We ran r2SCAN on HSE06 geometries on a vacancy–nitrogen defect pair (VIn–NO) in bixbyite In2O3 (charge 0, spin 1, on the In site with 6 O at a mean 2.19 Å, about C1 symmetry, nucleus: In with 5 O at 2.13 to 2.17 Å and 1 N at 2.50 Å, 2.5 Å from the atom with the most spin) (remark: the isotropic part lacks core polarization) and found that its A_iso(¹¹⁵In) is 87.5 MHz and its ¹¹⁵In dipolar hyperfine coupling T (A∥ = A_iso + 2T) is 9.33 MHz.
We ran r2SCAN on HSE06 geometries on a vacancy–phosphorus defect pair (VIn–PIn) in indium phosphide InP (charge 0, spin 1/2, about Cs symmetry, nucleus: In with 4 P at 2.51 to 2.73 Å, 6.27 Å from the atom with the most spin, mean of 2 alike) (remark: a lower, rearranged state exists; the isotropic part lacks core polarization; in a test radical the isotropic part was over 25% off the all-electron value) and found that its A_iso(¹¹⁵In) is 55.7 MHz and its ¹¹⁵In dipolar hyperfine coupling T (A∥ = A_iso + 2T) is 4.30 MHz.